Na2MnSiO4 (Pc), Sr substituting for Na (site 1 of 2), 1 in 8
functional: PBEsol
remark: doubtful: the moment doesn't fit the electron count, so bands are partly filled on this k-mesh
total spin moment per cell: 20.11 μ_B
highest spin magnetic moment among all atomic sites: 4.052 μ_B

CuAu-type NbIr, Cd<sub>Nb</sub>, 1 of 16 replaced
functional: HSE06
substitution energy: 1.66 eV

Mo<sub>2</sub>GaB (#194)
functional: PET-MAD-S 1.6 (machine-learned potential)
elastic constant C<sub>44</sub>: 157.2 GPa
Poisson's ratio (Voigt–Reuss–Hill average): 0.300
longitudinal sound velocity v<sub>l</sub> (polycrystalline): 5.860 km s⁻¹
polycrystalline transverse sound velocity: 3.130 km s⁻¹
Debye temperature from elastic constants: 436.6 K

Sc<sub>3</sub>VO<sub>6</sub> (#148), Hf<sub>V</sub> (site 2 of 2), 1 of 4 replaced
functional: WC
remark: doubtful: it includes the strain energy of another functional's geometry
substitution energy: -2.84 eV

Mn<sub>2</sub>CoGa (#216), Li<sub>Ga</sub>, 1 of 8 replaced
functional: r²SCAN+rVV10
density of states N(E) averaged over approximately E<sub>F</sub> ± 0.4 eV: 0.539 states/eV per atom
near-E<sub>F</sub> spin polarization: -7.30 %
total spin moment per cell: 62.23 μ_B
highest spin magnetic moment among all atomic sites: 3.625 μ_B

MgS<sub>2</sub>C<sub>2</sub>O<sub>6</sub>F<sub>6</sub> (#148)
functional: rVV10
remark: without LO-TO splitting
highest optical phonon frequency at Γ: 1168 1/cm

K2TlFeO4 (I-4)
functional: PBEsol
remark: not the ground state
highest spin magnetic moment among all atomic sites: 3.715 μ_B

SrCa2In2As4 (C2/m)
functional: HSE06
average volume per atom: 29.3 Å³/atom